Calculated properties

According to r2SCAN+rVV10, a free-standing ZrO2 slab (parent phase: polar orthorhombic Pca21, orientation: (001), cation layers: 6) (polar axis c, with 1 × (O added as a peroxide) on each face per 27 Å² cell, faces named by its polarization as cut) (remark: not checked against measurements; the film left that phase as it relaxed, and what it became depends on the search) has an effective coordination number (ECN) in cation layer 1, counting from the positively polarised face of 5.9, an effective coordination number (ECN) in cation layer 2, counting from the positively polarised face of 6.4, an effective coordination number (ECN) in cation layer 3, counting from the positively polarised face of 6.5, an effective coordination number (ECN) in cation layer 4, counting from the positively polarised face of 6.5, an effective coordination number (ECN) in cation layer 5, counting from the positively polarised face of 6.4 and an effective coordination number (ECN) in cation layer 6, counting from the positively polarised face of 5.7.
At the r2SCAN+rVV10 level, a slab model of the monoclinic Hf0.5Zr0.5O2 (001) surface (P21/c, free-standing, 2 cation layers) (Hf and Zr in alternate planes, with 2 H2O taken up on each face per 27 Å² cell) (remark: not checked against measurements; sensitive to the arrangement of H) shows an effective co-ordination number of cation layer 1, counting inwards from the face whose vacuum level is higher of 6.6 and an effective co-ordination number of cation layer 2, counting inwards from the face whose vacuum level is higher of 6.4.
At the r2SCAN+rVV10 level, a free-standing (011) film of 12 cation layers cut from polar orthorhombic (Pca21) HfO2 (polar axis c, with 1 × (OH⁻ added on the positive face and H⁺ added on the negative face) per 37 Å² cell) (remark: not checked against measurements) shows an effective coordination number (ECN) in cation layer 1, counting from the positively polarised face of 5.6, an effective coordination number (ECN) in cation layer 2, counting from the positively polarised face of 6.5, an effective coordination number (ECN) in cation layer 3, counting from the positively polarised face of 6.8, an effective coordination number (ECN) in cation layer 4, counting from the positively polarised face of 6.7, an effective coordination number (ECN) in cation layer 5, counting from the positively polarised face of 6.8 and an effective coordination number (ECN) in cation layer 6, counting from the positively polarised face of 6.8.
At the r2SCAN+rVV10 level, a freestanding (10-10)-oriented film of wurtzite GaN (P63mc, 6 cation layers thick) (2×1 cell, with 1 H2O taken up on each face per 33 Å² cell) (remark: not checked against measurements) shows a CN_eff (cation layer 1 from the surface, two-face average) of 3.9, a CN_eff (cation layer 2 from the surface, two-face average) of 4.0 and a CN_eff (cation layer 3 from the surface, two-face average) of 4.0.
At the r2SCAN+rVV10 level, an unsupported (100) thin film of brookite-phase TiO2 with 6 cation layers (indexed on a 9.2 × 5.4 × 5.1 Å cell, at -2% biaxial strain, bare) (remark: not checked against measurements) shows a CN_eff (cation layer 1 from the surface, two-face average) of 4.4, a CN_eff (cation layer 2 from the surface, two-face average) of 5.9 and a CN_eff (cation layer 3 from the surface, two-face average) of 5.8.